Calculated properties

formula  symmetry  case  functional  remark  result
the reaction Mo(CH2CHCH2)Cp(CO)* → Mo(CH2CHCH2)(Cp)* + CO* on Mo(111)  -  -  harmonic transition-state theory on optB88-vdW//rev-vdW-DF2  the same calculation in rev-vdW-DF2 missed its lab check on barriers; a lower minimum than the products' lies just after the saddle  log10 of the backward rate constant in s⁻¹ (300 °C, per site at unit coverages) 10.0
an O vacancy near the interface of SiO2 on the polar faces of 4H-SiC  -  5.0 Å into the amorphous SiO2 from interface 1, the Si face, (0001), of 4H-SiC against SiO2, at a site bonded to 2 Si  HSE06  one site in one model  net spin moment (charge state +2) 0.00 μB; shortest distance across the vacancy, Si-Si (charge state +2) 5.15 Å
the gas-phase dissociative electron attachment e⁻ + WO2(OH) → WO(OH)⁻ + O  -  -  PBE0-D3(BJ)//ωB97X-D3(BJ)  not checked against measurements; a ground state's spin is unsure  thermochemical threshold energy at 0 K 5.79 eV
Lu1 Si1  Cmcm  stoichiometric compound  RPBE + transition-state theory with r2SCAN vibrations  the same calculation in r2SCAN missed its lab check on diffusion in compounds; a lower path may exist  Arrhenius activation energy at 300 °C of the net-transport (not tracer) diffusivity of whole formula units (along b) 4.56 eV; log10 of the net-transport (not tracer) diffusivity of whole formula units in cm²/s at 100 °C (along b) -60.8; log10 of the net-transport (not tracer) diffusivity of whole formula units in cm²/s at 300 °C (along b) -39.3; log10 of the net-transport (not tracer) diffusivity of whole formula units in cm²/s at 400 °C (along b) -33.4
gaseous TiH3  -  name: titanium trihydride  ωB97M-V//ωB97X-D3(BJ)  -  change in the cation's energy on relaxing from the neutral's geometry (the cation is rearranged) -1.87 eV; change in the anion's energy on relaxing from the neutral's geometry -0.25 eV
zinc-blende CdS  F-43m  B on Cd's site, with the pure elements as reservoirs  r2SCAN with HSE06 band edges  not checked against measurements  formation energy with Fermi level in mid gap 1.71 eV; most stable charge with Fermi level in mid gap 1 e
a-InGaZnO4 (cooling rate 3 K/ps)  -  O atom (neighbours Zn at 1.94 Å (which has 4 O), Zn at 1.97 Å (4 O), Zn at 2.04 Å (4 O), In at 2.08 Å (5 O); 2.96 Å from the defect) at an O vacancy holding one H (charge +1; as H on metal; the missing O was bonded to 3 In; nearest metals In at 2.1 Å, In at 2.1 Å, In at 2.2 Å, Zn at 2.9 Å and Ga at 3.4 Å)  LAK on r2SCAN geometries  such values missed their lab check; a learned potential made the glass; the sign means little, as η is near 1  quadrupole coupling C_Q of ¹⁷O -2.32 MHz; field-gradient asymmetry η 0.92
rutile TiO2  P42/mnm  Al on Ti's site, charge 0, spin 1/2, about C1 symmetry, nucleus: Ti with 6 O at 1.82 to 2.16 Å, 2.16 Å from the atom with the most spin  HSE06  -  principal ⁴⁷Ti hyperfine value (smallest in size) 2.42 MHz; principal ⁴⁷Ti hyperfine value (middle in size) 2.74 MHz; principal ⁴⁷Ti hyperfine value (largest in size) 3.10 MHz; core-polarization part of the isotropic ⁴⁷Ti hyperfine coupling -0.73 MHz
2H-WSe2  P63/mmc  Hf on W's site, with the pure elements as reservoirs  HSE06  a lower state may be missing; a hybrid suits this metal reservoir poorly; not checked against measurements  formation energy with Fermi level at valence band top (charge 0) -0.92 eV
bare Ru(0001)  -  band of the antisymmetric Ru-O stretch of O bonded to three Ru (4 modes per cell) at the reacting site after the step O2 → O* + O* (O2 dissociates at its O-O bond), 1.0 nm² cell  rev-vdW-DF2  the product may have lower forms  mean length of the stretching bonds 2.006 Å
α-quartz SiO2  -  vacancy–vacancy defect pair (V_O–V_Si), spin magnetic moments of 0 and 1 μB in charge states 0 and -1, respectively, metastable in charge state -1  r2SCAN  -  mass-weighted displacement ΔQ between the charge states (0/-1) 8.31 amu^½ Å; largest displacement of an atom between the charge states (0/-1) 0.98 Å
gaseous RuClBr3⁻  -  quartet, anion of: tribromochlororuthenium  ωB97X-D3(BJ)  a ground state's spin is unsure  Ru-Cl distance 2.273 Å; Ru-Br distance (center to ligand) 2.421 Å; smallest Br-Ru-Br angle 91 degrees; largest Br-Ru-Br angle 162 degrees; smallest Br-Ru-Cl angle 91 degrees; largest Br-Ru-Cl angle 164 degrees
hydroxylated monoclinic HfO2(001), with 7.6 bridging OH per nm²  -  band of the rock of CH3 bonded to Si (the highest in wavenumber of 3 such; 3 modes per cell) at the reacting site after the step O-H* + SiMe3(NMe2) → O-SiMe3* + HNMe2, 1.1 nm² cell  r2SCAN+rVV10  such values missed their lab check in r2SCAN+rVV10; the product may have lower forms  harmonic wavenumber (intensity-weighted mean) 852 cm-1; harmonic wavenumber with D in place of H 730 cm-1
alpha-Al2O3  R-3c  C dopant on an Al site (C_Al), charge +3, spin 1, about C1 symmetry, nucleus: Al with 6 O at 1.83 to 1.99 Å, 1.85 Å from the atom with the most spin  PBEsol on HSE06 geometries  the isotropic part lacks core polarization  isotropic ²⁷Al hyperfine coupling a -10.7 MHz; axial ²⁷Al hyperfine coupling b (A∥ = a + 2b) 0.41 MHz
amorphous In-Zn oxide (In:Zn = 1:5)  -  interstitial H (charge 0; as H on metal; nearest metals Zn at 1.7 Å, Zn at 1.8 Å, Zn at 2.1 Å, Zn at 3.0 Å and Zn at 3.1 Å)  HSE06 on r2SCAN geometries  not checked against measurements; a learned potential made the glass; the structure isn't a minimum in HSE06; this form is never the stable one in HSE06  standard deviation of the whole ESR pattern from In, Ga and H hyperfine splittings 10.9 mT; standard deviation of the whole ESR pattern from In, Ga and H hyperfine splittings (without the nucleus that adds most) 2.3 mT; participation ratio of the spin (as a share of a cell of about 150 atoms) 0.060
(001) face of silicon (2×1 structure, rest of the surface covered with H)  -  band of the bend of GeH bonded to two Si (the lower in wavenumber of 2 such; one mode per cell) at the reacting site after the step Cl* + H* → HCl(g) (with both atoms from the first of two neighbouring top atoms that aren't dimerised (SiH-Cl and GeH-H); each site atom also has an outer H), in-plane cell area of 2.4 nm²  r2SCAN+rVV10  the product may have lower forms  harmonic wavenumber 490 cm-1; harmonic wavenumber with D in place of H 347 cm-1
amorphous In-Ga-Zn oxide (In:Ga:Zn = 3:2:1)  -  In atom (bonded to 6 O; 3.59 Å from the defect) at an O vacancy holding one H (charge +1; as H on metal; the missing O was bonded to 2 In and 2 Ga; nearest metals In at 2.0 Å, Ga at 2.3 Å, In at 2.3 Å, Ga at 2.4 Å and In at 2.9 Å)  LAK on r2SCAN geometries  such values missed their lab check, which had only other elements; a learned potential made the glass  quadrupole coupling C_Q of ¹¹⁵In 250 MHz
amorphous Si3N4 with 4.3 NH2 and 4.3 NH per nm²  -  tricarbonyl(2,3-dimethylbutadiene)ruthenium adsorbed, 1.16 nm² cell, gas at 10 Pa  transition-state theory on ωB97M-V//r2SCAN+rVV10  not checked against measurements; one patch of a glass that a learned potential made; the slab has a lower form  log10 of the equilibrium fractional coverage by the intact molecule, ignoring reactions (250 °C) -6.7
pair of neutral F and Tc atoms in vacuum  -  lowest-energy state found, with respect to the isolated atoms  scalar-relativistic PBE0  not checked against measurements  interaction energy (1.1 Å apart) 25.63 eV; interaction energy (1.2 Å apart) 14.15 eV; interaction energy (1.3 Å apart) 6.975 eV; interaction energy (1.4 Å apart) 1.733 eV; interaction energy (1.5 Å apart) -1.401 eV; interaction energy (1.6 Å apart) -3.153 eV
gas-phase reaction MoOF4 + H2 → Mo(O)HF3 + HF  -  -  CCSD(T)//PBE0-D3(BJ)  not checked against measurements  activation enthalpy at 298 K (one step, from separated reactants) 164.5 kJ/mol
C1 Si1  P63mc  C-site N impurity at the basal 90° Shockley partial dislocation with Si core, 4H polytype, Burgers vector 1/3⟨1-100⟩, line along ⟨11-20⟩, glide plane (0001), core structure: glide set, with the double-period reconstruction, one defect per 12.3 Å of line  HSE06 on r2SCAN geometries  the same calculation in r2SCAN missed its lab check in Si  binding energy to the dislocation (positive if they attract, Fermi level 0.6 eV above the valence band) 0.35 eV; binding energy to the dislocation (positive if they attract, Fermi level 2.91 eV above the valence band) 0.46 eV
amorphous 1:1:2 indium-gallium-zinc oxide  -  O atom (bonded to 2 In and 1 Ga; 2.79 Å from the defect) at interstitial H (charge -1; as H on metal; nearest metals Ga at 1.6 Å, Ga at 2.4 Å, In at 2.4 Å, Zn at 2.5 Å and Zn at 3.2 Å)  r2SCAN  not checked against measurements; a learned potential made the glass; usually not the lowest form at this charge; without the cell's charged background, about 0.2 eV higher per unit of positive charge; with the core hole its sign may differ  initial-state O 1s binding-energy shift (relative to its element's mean in the defect-free film) -0.14 eV; initial-state O 1s binding-energy shift (relative to the same atom without the defect) 0.12 eV
Ni1 Si3 Sr1  I4mm  structure optimized with r2SCAN  r2SCAN + Boltzmann transport with a constant relaxation time  this method missed its lab check on Hall coefficients for a constant mean free path  ordinary weak-field Hall coefficient at 295 K (negative if electron-like) (field along a) 2.16 ×10⁻¹⁰ m³/C; ordinary weak-field Hall coefficient at 295 K (negative if electron-like) (field along c) 2.50 ×10⁻¹⁰ m³/C; ordinary weak-field Hall coefficient at 295 K (negative if electron-like) (averaged over directions) 2.27 ×10⁻¹⁰ m³/C
substitutional S on Al sites at the Σ3 (111)[1-10] STGB in CsCl-structured NiAl  -  1.76 solute atoms/nm²  PBEsol + Landauer transport  the same calculation in r2SCAN missed its lab check on pure metals' clean boundaries; may not be converged  specific resistance added to the clean boundary's 0.191 fΩ m²; specific resistance 0.870 fΩ m²; mean electron reflection probability 48.5 %; Landauer conductance per area 0.5579 ×10¹⁵ S/m²
amorphous 2:1:1 indium-gallium-zinc oxide  -  O atom (neighbours Zn at 1.92 Å (which has 4 O), In at 2.12 Å (5 O), In at 2.14 Å (6 O), In at 2.56 Å (6 O)), sample 2, generated by quenching, no defect introduced, smeared by 1 eV, energy axis anchored to the peak position measured for ZnO  r2SCAN with half a core hole  not checked against measurements; a learned potential made the glass  peak cross-section of the O K-edge absorption (1st of 3 peaks) 0.86 Mb; peak cross-section of the O K-edge absorption (2nd of 3 peaks) 0.89 Mb; peak cross-section of the O K-edge absorption (3rd of 3 peaks) 0.90 Mb
Mo replacing Si at the (011) twin boundary of C54-type TiSi2  -  0.88 solute atoms per nm², axes named a < b < c  r2SCAN  not checked against measurements  segregation energy from the same sort of site in bulk TiSi2 (negative if bound) (most stable site) -0.36 eV
diffusion of the W vacancy along the (114)[1-10] symmetric tilt grain boundary in C11b WSi2  -  -  PBEsol  not checked against measurements  segregation energy from the same defect in bulk WSi2 (negative if bound) -1.29 eV
hexagonal La2O3  P-3m1  As dopant on a La site (As_La)  r2SCAN with HSE06 band edges  r2SCAN misplaces the host's 4f levels; the host's gap may be too narrow  transition level above valence band (+2/0) 2.26 eV; transition level below conduction band (+2/0) 3.02 eV
clean TiN(100)  -  C atom (bonded to 3 H and C; one of 2 alike) of intact adsorbed 3-hexyne, at a coverage of 0.86/nm²  r2SCAN+rVV10  a bond of the surface opens  shortest bond length C-H 1.09 Å; longest bond length C-H 1.10 Å; bond length C-C 1.53 Å; height above the adsorbate-free surface's top heavy atom 3.4 Å
oxygen vacancy near the a-Al2O3/a-SiO2 interface  -  d = 1.7 Å from interface 1 into a-SiO2, local coordination 2 × Si  HISS  one site in one model; shallow levels aren't counted  stable charge with the Fermi level at the VBM of amorphous Al2O3 2 e; stable charge with the Fermi level at the CBM of amorphous Al2O3 0.00 e
bare GaN(10-10)  -  surface Ga atom (bonded to 3 N, and to O of the adsorbate; 0.1 Å above the adsorbate-free surface's top heavy atom) beside reacted EtOH (split into C2H5O (on Ga) and H (on N)), coverage 1.01 per nm²  r2SCAN on r2SCAN+rVV10 geometries  other products may be lower  Bader charge of Ga (ground state) 1.71 e; Bader charge of Ga (with the core hole, counting its charge) 2.05 e
intermediate formed when MoOCl3 undergoes gas-phase ligand exchange with AlI3 to yield MoOCl2I and AlClI2  -  doublet, with both the old and the new bonds  ωB97M-V//ωB97X-D3(BJ)  not checked against measurements  enthalpy at 298 K relative to the separated reactants -116.3 kJ/mol